DFT results

crystal & functional & remark & result \\
\hline
BaₓPb₁₋ₓSnO₃ (x = 0.5)/SrZrO₃, coherently strained to (001)-oriented SrZrO₃ & a dielectric-dependent hybrid with spin–orbit coupling & this method failed a lab check: barrier for electrons & E_c(SrZrO₃) - E_c(Ba₀.₅Pb₀.₅SnO₃) 2.54 eV \\
CdS₁₋ₓSeₓ (x = 0.125)/Zn₀.₄₃₇₅Cd₀.₅₆₂₅S₀.₆₈₇₅Te₀.₃₁₂₅, coherently strained to (110)-oriented InP & HSE06 with spin–orbit coupling & - & E_c(Zn₀.₄₃₇₅Cd₀.₅₆₂₅S₀.₆₈₇₅Te₀.₃₁₂₅) - E_c(CdS₀.₈₇₅Se₀.₁₂₅) 0.293 eV; theoretical band gap of CdS₀.₈₇₅Se₀.₁₂₅ 1.96 eV \\
CdS₁₋ₓSeₓ (x = 0.875)/CdS, coherently strained to (001)-oriented ZnSe₀.₂₅Te₀.₇₅ & HSE06 with spin–orbit coupling & - & E_c(CdS) - E_c(CdS₀.₁₂₅Se₀.₈₇₅) 0.121 eV; E_v(CdS₀.₁₂₅Se₀.₈₇₅) - E_v(CdS) 0.471 eV; theoretical band gap of CdS₀.₁₂₅Se₀.₈₇₅ 1.41 eV; theoretical band gap of CdS 2.01 eV \\
AgTaₓSb₁₋ₓO₃ (x = 0.25)/PbTiO₃, coherently strained to (001)-oriented PbTiO₃ & a dielectric-dependent hybrid with spin–orbit coupling & this method failed a lab check: barrier for electrons & E_c(PbTiO₃) - E_c(AgTa₀.₂₅Sb₀.₇₅O₃) 0.950 eV \\
InₓGa₁₋ₓP (x = 0.5)/In₀.₁₂₅Al₀.₆₈₇₅Ga₀.₁₈₇₅P, coherently strained to (001)-oriented GaAs & HSE06 with spin–orbit coupling & - & E_c(In₀.₁₂₅Al₀.₆₈₇₅Ga₀.₁₈₇₅P) - E_c(In₀.₅Ga₀.₅P) -0.263 eV; E_v(In₀.₅Ga₀.₅P) - E_v(In₀.₁₂₅Al₀.₆₈₇₅Ga₀.₁₈₇₅P) 0.252 eV; theoretical band gap of In₀.₅Ga₀.₅P 1.94 eV; theoretical band gap of In₀.₁₂₅Al₀.₆₈₇₅Ga₀.₁₈₇₅P 1.93 eV \\
Ge/Si₀.₅Ge₀.₃₇₅Sn₀.₁₂₅, coherently strained to (001)-oriented Si₀.₃₁₂₅Ge₀.₆₈₇₅ & HSE06 with spin–orbit coupling & - & E_c(Si₀.₅Ge₀.₃₇₅Sn₀.₁₂₅) - E_c(Ge) -0.171 eV; E_v(Ge) - E_v(Si₀.₅Ge₀.₃₇₅Sn₀.₁₂₅) 0.251 eV; theoretical band gap of Ge 0.699 eV; theoretical band gap of Si₀.₅Ge₀.₃₇₅Sn₀.₁₂₅ 0.779 eV \\
BaTiO₃/PbTiO₃, coherently strained to (001)-oriented BaTiO₃ & a dielectric-dependent hybrid with spin–orbit coupling & this method failed a lab check: barrier for electrons & E_c(PbTiO₃) - E_c(BaTiO₃) 0.0783 eV \\
InP/In₀.₃₇₅Al₀.₁₂₅Ga₀.₅As, coherently strained to (001)-oriented InP & HSE06 with spin–orbit coupling & - & E_c(In₀.₃₇₅Al₀.₁₂₅Ga₀.₅As) - E_c(InP) -0.112 eV; E_v(InP) - E_v(In₀.₃₇₅Al₀.₁₂₅Ga₀.₅As) -0.429 eV; theoretical band gap of InP 1.38 eV; theoretical band gap of In₀.₃₇₅Al₀.₁₂₅Ga₀.₅As 0.843 eV \\
In0.4375Ga0.5625P/GaAs0.375P0.625 on AlP0.875Sb0.125(001) & HSE06 with spin–orbit coupling & - & E_c(GaAs₀.₃₇₅P₀.₆₂₅) - E_c(In₀.₄₃₇₅Ga₀.₅₆₂₅P) 0.0646 eV; E_v(In₀.₄₃₇₅Ga₀.₅₆₂₅P) - E_v(GaAs₀.₃₇₅P₀.₆₂₅) -0.154 eV; theoretical band gap of In₀.₄₃₇₅Ga₀.₅₆₂₅P 2.05 eV; theoretical band gap of GaAs₀.₃₇₅P₀.₆₂₅ 1.96 eV \\
Si₀.₀₉₃₇₅Ge₀.₈₁₂₅Sn₀.₀₉₃₇₅/Si₀.₅₉₃₇₅Ge₀.₂₈₁₂₅Sn₀.₁₂₅, coherently strained to (001)-oriented Si₀.₈₇₅Sn₀.₁₂₅ & HSE06 with spin–orbit coupling & - & E_c(Si₀.₅₉₃₇₅Ge₀.₂₈₁₂₅Sn₀.₁₂₅) - E_c(Si₀.₀₉₃₇₅Ge₀.₈₁₂₅Sn₀.₀₉₃₇₅) -0.196 eV; E_v(Si₀.₀₉₃₇₅Ge₀.₈₁₂₅Sn₀.₀₉₃₇₅) - E_v(Si₀.₅₉₃₇₅Ge₀.₂₈₁₂₅Sn₀.₁₂₅) 0.441 eV; theoretical band gap of Si₀.₀₉₃₇₅Ge₀.₈₁₂₅Sn₀.₀₉₃₇₅ 0.533 eV; theoretical band gap of Si₀.₅₉₃₇₅Ge₀.₂₈₁₂₅Sn₀.₁₂₅ 0.778 eV \\
InₓAl₁₋ₓP (x = 0.25)/GaAs, coherently strained to (001)-oriented GaAs & HSE06 with spin–orbit coupling & - & E_c(GaAs) - E_c(In₀.₂₅Al₀.₇₅P) 0.0783 eV; E_v(In₀.₂₅Al₀.₇₅P) - E_v(GaAs) -0.823 eV; theoretical band gap of In₀.₂₅Al₀.₇₅P 2.05 eV; theoretical band gap of GaAs 1.30 eV \\
AlAs₁₋ₓPₓ (x = 0.25)/In₀.₁₂₅Al₀.₆₂₅Ga₀.₂₅P, coherently strained to (001)-oriented GaAs & HSE06 with spin–orbit coupling & - & E_c(In₀.₁₂₅Al₀.₆₂₅Ga₀.₂₅P) - E_c(AlAs₀.₇₅P₀.₂₅) -0.0715 eV; E_v(AlAs₀.₇₅P₀.₂₅) - E_v(In₀.₁₂₅Al₀.₆₂₅Ga₀.₂₅P) 0.0520 eV; theoretical band gap of AlAs₀.₇₅P₀.₂₅ 1.94 eV; theoretical band gap of In₀.₁₂₅Al₀.₆₂₅Ga₀.₂₅P 1.92 eV \\
ZnS₁₋ₓSeₓ (x = 0.375)/Zn₀.₅₆₂₅Mg₀.₄₃₇₅S₀.₆₂₅Se₀.₃₇₅, coherently strained to (001)-oriented Zn₀.₅₆₂₅Mg₀.₄₃₇₅S₀.₆₂₅Se₀.₃₇₅ & HSE06 with spin–orbit coupling & - & E_c(Zn₀.₅₆₂₅Mg₀.₄₃₇₅S₀.₆₂₅Se₀.₃₇₅) - E_c(ZnS₀.₆₂₅Se₀.₃₇₅) 0.121 eV; E_v(ZnS₀.₆₂₅Se₀.₃₇₅) - E_v(Zn₀.₅₆₂₅Mg₀.₄₃₇₅S₀.₆₂₅Se₀.₃₇₅) 0.397 eV; theoretical band gap of ZnS₀.₆₂₅Se₀.₃₇₅ 2.72 eV; theoretical band gap of Zn₀.₅₆₂₅Mg₀.₄₃₇₅S₀.₆₂₅Se₀.₃₇₅ 3.24 eV \\
In0.6875Al0.3125Sb/In0.625Al0.375Sb on In0.9375Al0.0625Sb(001) & HSE06 with spin–orbit coupling & - & E_c(In₀.₆₂₅Al₀.₃₇₅Sb) - E_c(In₀.₆₈₇₅Al₀.₃₁₂₅Sb) 0.0579 eV; E_v(In₀.₆₈₇₅Al₀.₃₁₂₅Sb) - E_v(In₀.₆₂₅Al₀.₃₇₅Sb) 0.0169 eV; theoretical band gap of In₀.₆₈₇₅Al₀.₃₁₂₅Sb 0.489 eV; theoretical band gap of In₀.₆₂₅Al₀.₃₇₅Sb 0.564 eV \\
In0.3125Al0.6875As0.5625P0.4375/GaAs on GaAs(001) & HSE06 with spin–orbit coupling & - & E_c(GaAs) - E_c(In₀.₃₁₂₅Al₀.₆₈₇₅As₀.₅₆₂₅P₀.₄₃₇₅) -0.138 eV; E_v(In₀.₃₁₂₅Al₀.₆₈₇₅As₀.₅₆₂₅P₀.₄₃₇₅) - E_v(GaAs) -0.507 eV; theoretical band gap of In₀.₃₁₂₅Al₀.₆₈₇₅As₀.₅₆₂₅P₀.₄₃₇₅ 1.95 eV; theoretical band gap of GaAs 1.30 eV \\
CdS₁₋ₓTeₓ (x = 0.375)/ZnTe, coherently strained to (001)-oriented ZnTe & HSE06 with spin–orbit coupling & - & E_c(ZnTe) - E_c(CdS₀.₆₂₅Te₀.₃₇₅) 1.17 eV; E_v(CdS₀.₆₂₅Te₀.₃₇₅) - E_v(ZnTe) -0.469 eV; theoretical band gap of CdS₀.₆₂₅Te₀.₃₇₅ 1.28 eV; theoretical band gap of ZnTe 1.99 eV \\
InP/In₀.₆₂₅Al₀.₃₇₅As₀.₅P₀.₅, coherently strained to (110)-oriented InP & HSE06 with spin–orbit coupling & - & E_c(In₀.₆₂₅Al₀.₃₇₅As₀.₅P₀.₅) - E_c(InP) 0.224 eV; E_v(InP) - E_v(In₀.₆₂₅Al₀.₃₇₅As₀.₅P₀.₅) -0.0795 eV; theoretical band gap of InP 1.38 eV; theoretical band gap of In₀.₆₂₅Al₀.₃₇₅As₀.₅P₀.₅ 1.53 eV \\
ZnₓCd₁₋ₓSe (x = 0.125)/Zn₀.₃₁₂₅Cd₀.₆₈₇₅S₀.₇₅Te₀.₂₅, coherently strained to (001)-oriented Zn₀.₂₅Cd₀.₇₅Se & HSE06 with spin–orbit coupling & - & E_c(Zn₀.₃₁₂₅Cd₀.₆₈₇₅S₀.₇₅Te₀.₂₅) - E_c(Zn₀.₁₂₅Cd₀.₈₇₅Se) 0.260 eV; E_v(Zn₀.₁₂₅Cd₀.₈₇₅Se) - E_v(Zn₀.₃₁₂₅Cd₀.₆₈₇₅S₀.₇₅Te₀.₂₅) -0.137 eV; theoretical band gap of Zn₀.₁₂₅Cd₀.₈₇₅Se 1.44 eV; theoretical band gap of Zn₀.₃₁₂₅Cd₀.₆₈₇₅S₀.₇₅Te₀.₂₅ 1.56 eV \\
GaAs/In₀.₃₁₂₅Al₀.₂₅Ga₀.₄₃₇₅As₀.₀₆₂₅P₀.₉₃₇₅, coherently strained to (001)-oriented GaAs & HSE06 with spin–orbit coupling & - & E_c(In₀.₃₁₂₅Al₀.₂₅Ga₀.₄₃₇₅As₀.₀₆₂₅P₀.₉₃₇₅) - E_c(GaAs) 0.223 eV; E_v(GaAs) - E_v(In₀.₃₁₂₅Al₀.₂₅Ga₀.₄₃₇₅As₀.₀₆₂₅P₀.₉₃₇₅) 0.512 eV; theoretical band gap of GaAs 1.30 eV; theoretical band gap of In₀.₃₁₂₅Al₀.₂₅Ga₀.₄₃₇₅As₀.₀₆₂₅P₀.₉₃₇₅ 2.04 eV \\
Al₀.₇₅Ga₀.₂₅As₀.₁₈₇₅P₀.₅₆₂₅Sb₀.₂₅/Ge, coherently strained to (110)-oriented Cd₀.₆₂₅Mg₀.₃₇₅S & HSE06 with spin–orbit coupling & this method failed a lab check: barrier for electrons & E_c(Ge) - E_c(Al₀.₇₅Ga₀.₂₅As₀.₁₈₇₅P₀.₅₆₂₅Sb₀.₂₅) -0.359 eV \\
MgSe₁₋ₓTeₓ (x = 0.1875)/MgSe, coherently strained to (001)-oriented MgSe₀.₈₁₂₅Te₀.₁₈₇₅ & HSE06 with spin–orbit coupling & - & E_c(MgSe) - E_c(MgSe₀.₈₁₂₅Te₀.₁₈₇₅) -0.0329 eV; E_v(MgSe₀.₈₁₂₅Te₀.₁₈₇₅) - E_v(MgSe) 0.462 eV; theoretical band gap of MgSe₀.₈₁₂₅Te₀.₁₈₇₅ 3.01 eV; theoretical band gap of MgSe 3.44 eV \\
InₓGa₁₋ₓSb (x = 0.0625)/AlₓGa₁₋ₓSb (x = 0.0625), coherently strained to (001)-oriented In₀.₁₈₇₅Ga₀.₈₁₂₅Sb & HSE06 with spin–orbit coupling & - & E_c(Al₀.₀₆₂₅Ga₀.₉₃₇₅Sb) - E_c(In₀.₀₆₂₅Ga₀.₉₃₇₅Sb) 0.0763 eV; E_v(In₀.₀₆₂₅Ga₀.₉₃₇₅Sb) - E_v(Al₀.₀₆₂₅Ga₀.₉₃₇₅Sb) 0.0260 eV; theoretical band gap of In₀.₀₆₂₅Ga₀.₉₃₇₅Sb 0.375 eV; theoretical band gap of Al₀.₀₆₂₅Ga₀.₉₃₇₅Sb 0.477 eV \\
SrZrO₃/BaTiO₃, coherently strained to (001)-oriented LaScO₃ & a dielectric-dependent hybrid with spin–orbit coupling & this method failed a lab check: barrier for electrons & E_c(BaTiO₃) - E_c(SrZrO₃) -1.87 eV \\
β-AlGaO₃/β-(AlₓGa₁₋ₓ)₂O₃ (x = 0.625), coherently strained to (001)-oriented β-Al₀.₅Ga₁.₅O₃ & a dielectric-dependent hybrid with spin–orbit coupling & - & E_c(β-Al₁.₂₅Ga₀.₇₅O₃) - E_c(β-AlGaO₃) 0.203 eV; theoretical band gap of β-AlGaO₃ 6.19 eV; theoretical band gap of β-Al₁.₂₅Ga₀.₇₅O₃ 6.49 eV \\
Hg₀.₂₅Cd₀.₆₈₇₅Mg₀.₀₆₂₅Te/InₓAl₁₋ₓSb (x = 0.875), coherently strained to (110)-oriented InSb & HSE06 with spin–orbit coupling & this method failed a lab check: barrier for electrons & E_c(In₀.₈₇₅Al₀.₁₂₅Sb) - E_c(Hg₀.₂₅Cd₀.₆₈₇₅Mg₀.₀₆₂₅Te) -0.140 eV \\
In₀.₆₂₅Ga₀.₃₇₅As₀.₀₆₂₅P₀.₉₃₇₅/AlₓGa₁₋ₓAs (x = 0.3125), coherently strained to (001)-oriented In₀.₃₇₅Al₀.₆₂₅As & HSE06 with spin–orbit coupling & - & E_c(Al₀.₃₁₂₅Ga₀.₆₈₇₅As) - E_c(In₀.₆₂₅Ga₀.₃₇₅As₀.₀₆₂₅P₀.₉₃₇₅) 0.150 eV; E_v(In₀.₆₂₅Ga₀.₃₇₅As₀.₀₆₂₅P₀.₉₃₇₅) - E_v(Al₀.₃₁₂₅Ga₀.₆₈₇₅As) -0.305 eV; theoretical band gap of In₀.₆₂₅Ga₀.₃₇₅As₀.₀₆₂₅P₀.₉₃₇₅ 1.43 eV; theoretical band gap of Al₀.₃₁₂₅Ga₀.₆₈₇₅As 1.28 eV \\
InₓGa₁₋ₓAs (x = 0.1875)/GaAs, coherently strained to (001)-oriented GaAs & HSE06 with spin–orbit coupling & - & E_c(GaAs) - E_c(In₀.₁₈₇₅Ga₀.₈₁₂₅As) 0.193 eV; E_v(In₀.₁₈₇₅Ga₀.₈₁₂₅As) - E_v(GaAs) 0.0769 eV; theoretical band gap of In₀.₁₈₇₅Ga₀.₈₁₂₅As 1.03 eV; theoretical band gap of GaAs 1.30 eV \\
In₀.₁₈₇₅Ga₀.₈₁₂₅As₀.₃₁₂₅Sb₀.₆₈₇₅/In₀.₅Al₀.₀₆₂₅Ga₀.₄₃₇₅As, coherently strained to (001)-oriented AlAs₀.₄₃₇₅Sb₀.₅₆₂₅ & HSE06 with spin–orbit coupling & - & E_c(In₀.₅Al₀.₀₆₂₅Ga₀.₄₃₇₅As) - E_c(In₀.₁₈₇₅Ga₀.₈₁₂₅As₀.₃₁₂₅Sb₀.₆₈₇₅) -0.415 eV; E_v(In₀.₁₈₇₅Ga₀.₈₁₂₅As₀.₃₁₂₅Sb₀.₆₈₇₅) - E_v(In₀.₅Al₀.₀₆₂₅Ga₀.₄₃₇₅As) 0.584 eV; theoretical band gap of In₀.₁₈₇₅Ga₀.₈₁₂₅As₀.₃₁₂₅Sb₀.₆₈₇₅ 0.454 eV; theoretical band gap of In₀.₅Al₀.₀₆₂₅Ga₀.₄₃₇₅As 0.623 eV \\
AlP/GaAs, coherently strained to (110)-oriented Al₀.₉₃₇₅Ga₀.₀₆₂₅P & HSE06 with spin–orbit coupling & - & E_c(GaAs) - E_c(AlP) 0.364 eV; E_v(AlP) - E_v(GaAs) -1.38 eV; theoretical band gap of AlP 2.25 eV; theoretical band gap of GaAs 1.23 eV \\
LaScO₃/LaₓBi₁₋ₓScO₃ (x = 0.5), coherently strained to (001)-oriented LaInO₃ & a dielectric-dependent hybrid with spin–orbit coupling & this method failed a lab check: barrier for electrons & E_c(La₀.₅Bi₀.₅ScO₃) - E_c(LaScO₃) -1.55 eV \\
In0.0625Al0.9375N/AlN on GaN(0001) & HSE06 with spin–orbit coupling & - & E_c(AlN) - E_c(In₀.₀₆₂₅Al₀.₉₃₇₅N) 0.409 eV; theoretical band gap of In₀.₀₆₂₅Al₀.₉₃₇₅N 4.72 eV; theoretical band gap of AlN 5.08 eV \\
AlAs₁₋ₓSbₓ (x = 0.375)/InₓAl₁₋ₓAs (x = 0.1875), coherently strained to (001)-oriented InP & HSE06 with spin–orbit coupling & - & E_c(In₀.₁₈₇₅Al₀.₈₁₂₅As) - E_c(AlAs₀.₆₂₅Sb₀.₃₇₅) -0.0536 eV; E_v(AlAs₀.₆₂₅Sb₀.₃₇₅) - E_v(In₀.₁₈₇₅Al₀.₈₁₂₅As) 0.284 eV; theoretical band gap of AlAs₀.₆₂₅Sb₀.₃₇₅ 1.52 eV; theoretical band gap of In₀.₁₈₇₅Al₀.₈₁₂₅As 1.75 eV \\